GGA-PBEsol gives Ti3Cr2N5 [C2/m] (+1.6% biaxial strain in the (010) plane) a DOS near EF (about ±0.2 eV) of 0.413 states/eV per atom, a spin polarisation in the vicinity of the Fermi level of -7.17 %, a maximum site-projected spin moment of 1.909 μB, a strain energy Es of 8.607 meV/atom and a mean in-plane stress σ∥ (positive = tensile) of 9.638 GPa. rev-vdW-DF2 predicts that GaSbI [P-3m1] (on the lattice of GaBiI) (remark: doubtful) has a DOS near EF (about ±0.2 eV) of 0.344 states/eV per atom. GGA-PBE gives Sr2MnFeO6 [P4/mmm] (+1.5% biaxial strain in the (001) plane, other dimensions held) (remark: doubtful) a DOS near EF (about ±0.2 eV) of 0.142 states/eV per atom and a spin polarisation in the vicinity of the Fermi level of 31.90 %. r²SCAN predicts that IrRh [Pmmm] (-1% uniaxial strain along [001]) has a DOS near EF (about ±0.2 eV) of 1.073 states/eV per atom, a strain energy Es of 2.398 meV/atom and a σ_uniaxial (tensile > 0) of -5.453 GPa. GGA-PBEsol predicts that Ag2Cl3 [R-3c] has a DOS near EF (about ±0.2 eV) of 0.976 states/eV per atom. r²SCAN predicts that Th2AsPTe2 [P-4m2] has a DOS near EF (about ±0.2 eV) of 0.252 states/eV per atom. GGA-PBE predicts that ErCuAs2 [P4/nmm] (remark: not the ground state) has a DOS near EF (about ±0.2 eV) of 1.713 states/eV per atom and a maximum site-projected spin moment of 2.586 μB. DFT-LDA gives Pd3Au3Ge2 [R-3m] (at 4 GPa) a DOS near EF (about ±0.2 eV) of 0.398 states/eV per atom. GGA-PBEsol gives rock-salt HfC (+1% uniaxial strain along [001]) a DOS near EF (about ±0.2 eV) of 0.144 states/eV per atom, a strain energy Es of 1.718 meV/atom and a σ_uniaxial (tensile > 0) of 4.871 GPa. GGA-PBE predicts that LiCrRu2 [Fm-3m] (+1% biaxial strain in the (001) plane) has a DOS near EF (about ±0.2 eV) of 0.825 states/eV per atom, an avg. Fermi velocity vF of 3.416 10⁵ m/s, a strain energy Es of 2.052 meV/atom and a mean in-plane stress σ∥ (positive = tensile) of 2.850 GPa. GGA-PBE gives PdNi2 [Immm] a DOS near EF (about ±0.2 eV) of 1.685 states/eV per atom, an avg. Fermi velocity vF of 2.352 10⁵ m/s, a spin polarisation in the vicinity of the Fermi level of -82.39 % and a maximum site-projected spin moment of 0.806 μB. rev-vdW-DF2 gives NbMoN2 [P-6m2] a DOS near EF (about ±0.2 eV) of 0.401 states/eV per atom.